PBEsol run on Y2ScAlO6 (R-3) finished: lowest q = 0 optical phonon frequency ν_opt (minus sign if imaginary) = 119.6 cm⁻¹, one-third of the trace of the high-frequency dielectric tensor = 4.508, directionally averaged long-wavelength refractive index = 2.123, linear birefringence (e-ray index minus o-ray index) = -0.130
PET-OMat-S (machine-learned potential) run on CuSi2 (Fm-3m) finished: lowest q = 0 optical phonon frequency ν_opt (minus sign if imaginary) = 210.3 cm⁻¹
PBEsol run on AuCu3-type YPd3 finished: lowest q = 0 optical phonon frequency ν_opt (minus sign if imaginary) = 128.7 cm⁻¹
PET-OMat-S (machine-learned potential) run on Co2Pt5Pd3Si5 (R3m, #160) finished: lowest q = 0 optical phonon frequency ν_opt (minus sign if imaginary) = 35.34 cm⁻¹